Calculated properties

formula, symmetry, case, functional, remark, result
PtSTe, P21/m, -, TM, -, DOS within ~0.2 eV of EF 0.305 states/eV per atom
intermetallic Mg3Pd12Ag, P4/mmm, "neutral hydrogen interstitial defect (H_i), 32-atom cell, from the pure elements", OFR2, doubtful: it includes the strain energy of another functional's geometry, defect formation enthalpy ΔHf -0.36 eV
Li2MgTiO4, I-4m2, "(100) surface, 10.1 Å film", HSEsol, -, E_vac − E_VBM 6.68 eV
neptunium triiodide, Cmcm, "2D form, 1 layer", HISS, -, calculated band gap 3.19 eV
intermetallic PdAu, C2/m, "neutral gold vacancy (V_Au), 36-atom cell, Pd-rich", DFT-r2SCAN, -, defect formation enthalpy ΔHf 1.12 eV
intermetallic CaPdSn, P31m, "silver substitutional on palladium (Ag_Pd) (next to 6 Ca and 3 Sn), 1 in 9", r²SCAN+rVV10, -, DOS within ~0.4 eV of EF 0.464 states/eV per atom
indium gallium aluminum nitride (In2GaAlN4), P-42m, "neutral gallium vacancy (V_Ga), 32-atom cell", DFT-r2SCAN, -, total magnetization of the cell 3 μB; max. atomic spin moment ms 0.523 μB
palladium bismuth sulfide (Pd3Bi2S2), I213, "neutral bismuth self-interstitial (Bi_i), 28-atom cell, from the pure elements", DFT-HSE06, doubtful: it includes the strain energy of another functional's geometry, defect formation enthalpy ΔHf 2.82 eV
tetragonal germanium phosphide, I4mm, "neutral phosphorus antisite on the germanium site (P_Ge), 32-atom cell, P-rich", DFT-r2SCAN, -, defect formation enthalpy ΔHf 0.44 eV
In2Ga3P4As, Cm, -, r²SCAN+SOC, -, hole conductivity effective mass (directional harmonic mean) 0.193 m_e
Ti5Si3, P63/mcm, "Cr substituting for Ti (15-fold site), 1 in 20", DFT-HSE06, -, DOS within ~0.4 eV of EF 0.399 states/eV per atom; spin polarization near EF 4.66 %; max. atomic spin moment ms 3.317 μB
TiRu4Al3, I4/mmm, "Mn substituting for Ru, 1 in 16", SevenNet-l3i5 (machine-learned potential), -, substitutional energy 0.90 eV
In2GaTe2Se(100) surface, I4mm, 6.3 Å film, r²SCAN+D4, -, DOS within ~0.2 eV of EF 0.253 states/eV per atom
intermetallic Zr2RhAu6, C2/m, -, OFR2, doubtful: it includes the strain energy of another functional's geometry, heat of formation -0.47 eV per atom
calcium chromium molybdenum oxide (CaCrMoO6), Cm, -, DFT-PBEsol, doubtful: the cell and its end members may not have kept one structure, mixing enthalpy with respect to C2/m CaCr2O6 and C2/m CaMo2O6 -17.86 meV atom⁻¹
rubidium potassium copper phosphide (Rb2KCu3P2), R-3m, -, DFT-HSE06, -, "elastic stiffness constant C44 10.88 GPa; polycrystalline Poisson's ratio ν (Hill average) 0.355; speed of sound (longitudinal, polycrystalline) 3.159 km s⁻¹; speed of sound (shear waves, polycrystal) 1.496 km s⁻¹; Debye characteristic temperature from elastic data 169.6 K"